{"compound": "methylated silica glass (SiCOH) with three Si atoms per methyl group (simulation cell Si30C10O55H30)", "system": "reaction Si-CH3 + HBr → Si-Br + CH4 of one molecule with one Si-CH3 bond, at one 1.83 Å bond picked as typical, with the attacked Si bonded to 3 O and 1 C, and the leaving C to 3 H and 1 Si at angles of 110°, 111° and 111° to the bond", "method": "rev-vdW-DF2 on r²SCAN+rVV10 geometries", "remark": "not checked against measurements; the glass is a bond-switching model", "energy of the molecular precursor state relative to the gas-phase molecule plus the empty glass [eV]": -0.10}
{"compound": "amorphous TiSi2O6", "system": "reaction Ti-O + NH3 → Ti-NH2 + H-O of one molecule with one Ti-O bond, at one 2.18 Å bond picked for a low product, with the attacked Ti bonded to 6 O, and the leaving O to 3 Ti at angles of 92° and 98° to the bond", "method": "r²SCAN+rVV10", "remark": "not checked against measurements; a learned potential made the glass; other bonds change too; the search is unsure in glasses with a metal", "energy of the molecular precursor state relative to the gas-phase molecule plus the empty glass [eV]": -1.02}
{"compound": "GeSe glass", "system": "reaction Ge-Ge + CH3OH → Ge-OCH3 + H-Ge of one molecule with one Ge-Ge bond, at one 2.72 Å bond picked as typical, with the attacked Ge bonded to 2 Se and 1 Ge, and the leaving Ge to 2 Se and 2 Ge at angles of 114°, 115° and 127° to the bond", "method": "r²SCAN+rVV10", "remark": "not checked against measurements; a learned potential made the glass; includes a lasting rearrangement of the glass", "energy of the molecular precursor state relative to the gas-phase molecule plus the empty glass [eV]": 0.55}
{"compound": "amorphous Nb2O5", "system": "reaction Nb-O + H2 → Nb-H + H-O of one molecule with one Nb-O bond, at one 1.89 Å bond picked as typical, with the attacked Nb bonded to 7 O, and the leaving O to 2 Nb at an angle of 139° to the bond", "method": "rev-vdW-DF2 on r²SCAN+rVV10 geometries", "remark": "not checked against measurements; a learned potential made the glass; the search is unsure in glasses with a metal", "energy of the molecular precursor state relative to the gas-phase molecule plus the empty glass [eV]": 0.08}